Calculated properties

Ta (space group Im-3m, cubic), Ta-site Ru at an edge dislocation with b ∥ ⟨100⟩, b = ⟨100⟩, ξ ∥ ⟨011⟩, (011) glide plane, defect repeated periodically every 9.3 Å along the line; GGA-PBEsol; distance from Ru to its nearest atom (at the core) 2.57 Å; Löwdin charge of Ru (at the core) 0.16 e; distance of its best site from the core's centre 1.3 Å; excess Voronoi volume of its best site in the clean core -9.6 %
bixbyite In2O3 (space group Ia-3), N on O's site next to Sn on In's site, charge +1, spin 1/2, on the In site with 6 O at a mean 2.18 Å, about C1 symmetry, nucleus: Sn with 5 O at 2.07 to 2.11 Å and 1 N at 2.12 Å, part of the defect, 2.12 Å from the atom with the most spin; PBEsol on HSE06 geometries; net spin on the atom (in its Voronoi cell) -0.005 electrons
surface reaction Hf(NH)Cl_ads → HfCl_ads + NH_ads at the Hf/N-terminated (100) surface of HfN; rev-vdW-DF2 (remark: this method missed its lab check); activation barrier from the adsorbed reactant 2.59 eV
gas-phase ion-pair formation e⁻ + Si(CH2SiMe3)F3 → Si(CH2SiMe3)F2⁺ (rearranged) + F⁻ + e⁻; CCSD(T)//ωB97X-D3(BJ) (remark: not checked against measurements); thermochemical threshold energy at 0 K 9.34 eV
O_i near the SiO2/Si3N4 interface, 5.8 Å into amorphous SiO2 from interface 1, bonded to 1 O + 1 Si at charge 0 and to 2 Si at charge -2; HSE (remark: one site in one model; a metastable level; its depth differs with its charge; this method missed its lab check; includes rebonding); mass-weighted displacement ΔQ between the charge states (0/-1) 12.3 amu^½ Å
Si–H oxidation in SiH2(GeH3)–H (SiGe model cluster) by ClO⁻(aq), reactants plus 3 explicit H2O, etchant conc. 1 M, multistep oxidative route; PBE0-D3(BJ)/SMD//B3LYP-D4 (remark: this method missed its lab check; only the oxidant's O transfer was searched, and its Cl transfer may be much faster); Gibbs energy barrier at 25 °C (largest rise from the reactants or any minimum reached first) 70.4 kJ/mol; log10 of the Eyring rate per bond in s⁻¹ (25 °C, 1 mol/L of etchant) 0.5
first intermediate of Si-Ge bond rupture by H2O in Si(OH)F2-GeH3 (cluster representation of SiGe) in aqueous solution, 3 further explicit waters, in pure water, associative path; at this point: adduct; ωB97M-V/SMD//B3LYP-D4; Si-Ge Wiberg bond order (bond to the leaving group) 0.87; intrinsic atomic orbital charge on the central Si 1.62 e; intrinsic atomic orbital charge on the leaving Ge 0.12 e
α-cristobalite SiO2(101) with 4.9 single silanols per nm², band of the Si-O stretch of OH bonded to Si (mixed with the motion of the slab's own bonds; the lower in wavenumber of 2 such; one mode per cell) at the reacting site before the step O-HfCl3* + HCOOH → O-HfCl2(O2CH)* + HCl (earlier: HfCl4 binds at O-H and loses Cl as HCl), 1.6 nm² cell; r2SCAN+rVV10; mean length of the stretching bonds 1.634 Å; Cartesian force constant between the bond's two atoms (along the bond) 25.3 eV/Å²; share of the named motion in the band 72 %
NbAl3 (space group I4/mmm), Ru on Al's site, the lowest of the inequivalent sites; RPBE on r2SCAN geometries (remark: not checked against measurements); solution energy (against bulk Ru and bulk Al) 1.07 eV
4H-SiC (space group P63mc), S on C's site next to a vacancy of C, on the hexagonal site of C and the hexagonal site of C, net spin 1 μB at charge +1 and 0 μB at charge 0; HSE06 + one-dimensional multiphonon theory (remark: other routes probably dominate; such values missed their lab check badly, and real capture can be far faster); direct multiphonon capture cross-section at 150 K (hole capture at charge 0) 2.5e-20 cm²; direct multiphonon capture cross-section at 450 K (hole capture at charge 0) 7.5e-20 cm²; direct multiphonon capture coefficient at 300 K (hole capture at charge 0) 3.3e-13 cm³/s; activation energy of the capture cross-section near 300 K (hole capture at charge 0) 0.03 eV
Ir(hfac)(CO)2 adsorbed on Ir(211) precovered with 7.7 O per nm², 1.82 nm² cell, hfac: hexafluoroacetylacetonate; optB88-vdW//rev-vdW-DF2 (remark: the same calculation in rev-vdW-DF2 missed its lab check on clean surfaces; an adsorbed state may be short-lived; it binds differently on the clean surface); change in adsorption energy from the clean surface (positive if weaker) 2.49 eV
amorphous Ga-Zn oxide (Ga:Zn = 1:5), O atom (bonded to 1 Ga and 3 Zn at 1.84 to 2.14 Å) (the lower in coupling of 2 such), defect-free, quenched sample 3; LAK on r2SCAN geometries (remark: such values missed their lab check; a learned potential made the glass; the sign means little, as η is near 1); quadrupole coupling C_Q of ¹⁷O -2.25 MHz
the reaction Ti(N(CH3)2)2(NH2)Cl* + H* → Ti(N(CH3)2)2(NH2)* + HCl* on N/Ti-terminated TiN(100); rev-vdW-DF2 (remark: this method missed its lab check; the saddle is only one stage's, and another may be higher; freeing the products takes more than this barrier; DFT didn't follow the whole path; a reactant or product has no intact minimum); activation barrier from the separately adsorbed reactants 2.37 eV
N dangling bond (backed by two Si) near the interface of Si3N4 on Si(001), 0.4 Å into the Si from interface 1, total charge 0, reaction: N• + H2 → N-H + H; HISS (remark: one path at one site in one model; not checked against measurements); reaction energy from separated reactants to separated products 0.22 eV
O penetration TS at CoSi2(110) (Co/Si-terminated), 4.9 oxygen atoms per square nanometre adsorbed (4 per cell), the most weakly bound one between its most stable site up to 2.15 Å deep and its most stable site 2.15 to 4.3 Å deep, the others staying on the surface; rev-vdW-DF2; height of O above the clean surface's top atoms -1.99 Å; distance from O to the nearest Si 1.72 Å; distance from O to the nearest Co 1.88 Å; distance from O to the nearest other O of the layer 3.05 Å; Bader charge of O -1.53 e
reaction SiH2Cl2* → SiHCl2* + H* on Si-terminated PtSi(011) (axes b < a < c) precovered with 3.8 CH2CHCH2 per nm², cell cross-section 1.58 nm^2; harmonic transition-state theory on RPBE//rev-vdW-DF2 (remark: the reactant is unbound in this method, so this means little); log10 of the forward rate constant in s⁻¹ (200 °C) -1.9; log10 of the forward rate constant in s⁻¹ (300 °C) 0.4; log10 of the forward rate constant in s⁻¹ (400 °C) 2.0
1T-HfS2 (space group P-3m1), Si on S's site; r2SCAN+rVV10 (remark: the spin is unsure); unpaired electrons (charge +4) 0.0; unpaired electrons (charge +3) 1; unpaired electrons (charge 0) 2; unpaired electrons (charge -1) 1; unpaired electrons (charge -2) 0.0
dimerized Si0.5Ge0.5(100)-(2×1) with all dimer atoms singly capped by hydrogen, etch step (*Ge)2(*SiH)Ge• + CH3Cl(g) → (*Ge)2(*SiH)GeCl + CH3(g) (the dangling bond taking Cl from CH3Cl), supercell cross-section 1.22 nm²; HSE06-D3(BJ)//r2SCAN+rVV10 with a CCSD(T) cluster correction (remark: this method missed its lab check on barriers; one random arrangement of the alloy; semilocal DFT tends to lower or remove radicals' barriers); activation barrier (from the adsorbed state) 0.79 eV; transition-state energy (relative to the separated reactants) 0.52 eV; reverse barrier (from the adsorbed products) 0.64 eV; overall barrier (largest rise from any state to a later one, desorption included) 0.79 eV
*MoI4 + *SiH3 → *MoI3 + *SiH3I on Si-terminated Mo5Si3(110); harmonic transition-state theory on optB88-vdW//rev-vdW-DF2 (remark: the same calculation in rev-vdW-DF2 missed its lab check on barriers; only an estimate, as no saddle converged); log10 of the forward rate constant in s⁻¹ (200 °C, per site at unit coverages) 1.7; log10 of the forward rate constant in s⁻¹ (300 °C, per site at unit coverages) 3.5; log10 of the forward rate constant in s⁻¹ (400 °C, per site at unit coverages) 4.8; log10 of the backward rate constant in s⁻¹ (300 °C, per site at unit coverages) -4.6
the reactant complex of the gas-phase protolysis Ir(acac)(cod) + (CH3)2NNH2 → Ir(CH3N(CH3)NH)(cod) + Hacac, singlet; Hacac: acetylacetone (enol), acac: acetylacetonate, cod: 1,5-cyclooctadiene; PW6B95-D3(BJ)//ωB97X-D3(BJ) (remark: not checked against measurements); enthalpy at 298 K relative to the separated reactants -17.2 kJ/mol
monoclinic HfO2 (space group P21/c), S on O's site next to Ta on Hf's site, charge -1, spin 1, on the O site with 3 Hf at a mean 2.08 Å, about C1 symmetry, nucleus: Hf with 6 O at 2.03 to 2.26 Å and 1 S at 2.53 Å, 3.49 Å from the atom with the most spin; HSE (remark: hardly checked against measurements for such a metal; the isotropic part lacks core polarization); principal ¹⁷⁷Hf hyperfine value (smallest in size) 16.0 MHz; principal ¹⁷⁷Hf hyperfine value (middle in size) 16.4 MHz; principal ¹⁷⁷Hf hyperfine value (largest in size) 17.5 MHz
isolated Au adatom on the bare GaAs(110) surface; transition-state theory on PBEsol with r2SCAN+rVV10's prefactor (remark: the same calculation in r2SCAN+rVV10 missed its lab check on barriers; only a scale, as the barrier is under 3 kT); rate per path of hopping in the easiest direction (25 °C) 2.5e+11 s⁻¹; rate per path of hopping in the easiest direction (100 °C) 3.5e+11 s⁻¹; rate per path of hopping in the easiest direction (250 °C) 5e+11 s⁻¹; rate per path of hopping in the easiest direction (400 °C) 6.2e+11 s⁻¹
deprotonation of [Ta(C6H4O2)2(OH)(H2O)2] in water to give [Ta(C6H4O2)2(OH)2]⁻, H2O and H⁺, ligand, in any protonation state: catecholate; r2SCAN-D4/SMD//B3LYP-D4 with 12 explicit outer waters (remark: the same calculation in ωB97M-V/SMD missed its lab check; the method's mean absolute error on like measurements is 2.6 log units); pKa at 25 °C -0.3
Ca and Ge co-doped wurtzite AlN (4.17% and 4.17% of cation sites, respectively), stress-free, single Al44Ca2Ge2N48 special quasirandom structure, lowest-barrier path found without constraints for polarization reversal in 48 formula units; HSE06 on r2SCAN+rVV10 geometries; calculated band gap (at the transition state) 4.46 eV
GaAl7N8 (space group Cm, monoclinic), point defect Cr_i, ordered alloy; HSE; distance from the Cr atom to its nearest neighbour, N (charge -1) 1.94 Å; distance from the Cr atom to its nearest neighbour, N (charge -2) 1.93 Å
cubic Y2O3 (space group Ia-3, cubic), point defect Ti_Y, at the Y site with 6 O neighbors (average distance 2.28 Å), spin moment 1 μB in the 0 charge state and 2 μB in the -1 charge state; HISS (remark: a lower electronic state was found; such barriers missed their lab check, and real ones can be far lower); classical capture barrier from the configuration-coordinate curves (electron capture at charge 0) 0.09 eV; Marcus capture barrier (electron capture at charge 0) 0.09 eV
gaseous SiF3(hmds), name: (bis(trimethylsilyl)amino)trifluorosilane; PBE0-D3(BJ)//ωB97X-D3(BJ) (remark: not checked against measurements; the ion is at best metastable; a dipole-bound anion wouldn't show in this basis); adiabatic electron affinity -0.70 eV
indium gallium oxide (amorphous, 1 In per 5 Ga), hydroxyl's O at interstitial H (charge +1); r2SCAN with a full core hole (remark: such values missed their lab check; a learned potential made the glass; some sites include a lasting rearrangement of the glass); shift of the centroid of the O K-edge absorption (relative to the same atom without the defect, mean over 32 sites) 0.93 eV; shift of the centroid of the O K-edge absorption (relative to the same atom without the defect, lowest of 32 sites) 0.53 eV; shift of the centroid of the O K-edge absorption (relative to the same atom without the defect, highest of 32 sites) 1.45 eV; scatter (1σ) of the shift of the centroid of the O K-edge absorption (over 32 sites) 0.23 eV; shift of the centroid of the O K-edge absorption (relative to the same atom without the defect, mean over the 14 sites where it's bonded to 2 Ga) 0.98 eV; shift of the centroid of the O K-edge absorption (relative to the same atom without the defect, mean over the 5 sites where it's bonded to 2 In and 1 Ga) 0.86 eV
bare MgO (100) substrate, Ti atom (in Cl3Ti; bonded to 3 Cl, and to 2 O of the surface) of the adsorbed product of the step TiCl4 → TiCl3* + Cl*, coverage 0.71 × 10¹⁴ cm⁻²; r2SCAN ΔSCF on r2SCAN+rVV10 geometries (remark: not checked against measurements; the product may have lower forms; less sure for a transition metal in a compound); initial-state part of the Ti 2p3/2 shift (relative to Ti bonded to 4 Cl in gaseous TiCl4) -1.85 eV
polar orthorhombic ZrO2 (space group Pca2_1) with compensating V_O on 3.12% of O sites and Al on 12.5% of cation sites, the dopants filling adjacent cation planes normal to the b axis in turn, fully relaxed Zr28Al4O62 supercell; r2SCAN+rVV10 (remark: the polar phase is strongly distorted); mean polar displacement of the anions from their fluorite sites 0.151 Å
otherwise clean GaSb(110), reaction CH3* + H* → CH4(g) (recombinative desorption) at two bonded surface atoms (Ga-CH3 and Sb-H), 1.58 nm² cell; ωB97M-V//r2SCAN+rVV10 (remark: not checked against measurements); reaction energy (to the separated products) -0.26 eV; reaction energy (to the adsorbed products, before desorption) -0.48 eV; desorption energy of the gaseous product 0.22 eV
cubic SrTiO3, point defect Rh_Sr; DD-RSH-CAM (remark: less sure for a partly filled d or f shell; a charge may not be stable); transition level above valence band (+1/0) 2.81 eV; transition level below conduction band (+1/0) 1.45 eV; transition level above valence band (0/-1) 2.86 eV; transition level below conduction band (0/-1) 1.40 eV